Computed values

tetragonal BaMg4Sn3 (P4/mmm, #123)
functional: DFT-r2SCAN
Drude plasma energy ħΩ_p: 1.31 eV
RMS Fermi velocity: 4.31 ×10⁵ m/s
figure of merit ρ0λ: 129 ×10⁻¹⁶ Ω m²
smallest intraband plasma frequency: 1.06 eV
max. plasma freq.: 1.42 eV
best-axis ρλ: 116 ×10⁻¹⁶ Ω m²

trigonal Zn4Ta2O9 (P-3c1, #165)
functional: DFT-r2SCAN
average volume per atom: 11 Å3/atom

trigonal Pb3Mg3(TeO6)(PO4)2 (P321, #150)
functional: DFT-r2SCAN
first-order pressure coefficient of the electronic gap: 4.1 meV/GPa
calculated band-gap deformation potential dE_g/d ln V: -0.32 eV
calculated change in the smallest direct energy gap per unit volumetric strain: -1.48 eV
bulk modulus: 77.7 GPa

tetragonal YNi2Sn3 (I4/mmm, #139)
functional: DFT-r2SCAN
R at λ = 450 nm: 48 %
R at λ = 550 nm: 49 %
R at λ = 633 nm: 51 %
R at λ = 650 nm: 50 %